Computed values

Compound & Symmetry & Functional & Result \\
\hline
MgReO3 & R3c, no. 161 & r2SCAN meta-GGA & ΔE_f -2.06 eV atom⁻¹ \\
Na2PdH4 & I4/mmm, no. 139 & r2SCAN meta-GGA & shear modulus G 12.7 GPa; E 32 GPa \\
Hf(SeO3)2 & C2/m & r2SCAN+rVV10 & density 4.98 g/cm3; energy above the lowest-energy combination of other phases 26 meV per atom; cohesive energy per atom 5.06 eV atom⁻¹ \\
La2CrRhO6 & I4/m & DFT (PBE) & density 7.19 g/cm3; energy above the lowest-energy combination of other phases 156 meV per atom; cohesive energy per atom 6.10 eV atom⁻¹; N(E_F) 0.03 per eV per atom \\
ZrMnSn & P-62m, no. 189 & r2SCAN meta-GGA & ΔE_f -0.43 eV atom⁻¹ \\
MgTi2VO6 & R3, no. 146 & DFT (PBE) & volume per atom 10.4 A^3/atom \\
potassium tetrabromomercurate(II) (K2HgBr4) & P2_1/m, no. 11 & r2SCAN+rVV10 & density 4.19 g/cm3; cohesive energy per atom 2.57 eV atom⁻¹ \\
ordered RbTa0.5Nb0.5O3 & P4mm, no. 99 & r2SCAN meta-GGA & shear modulus G 34 GPa; E 87 GPa \\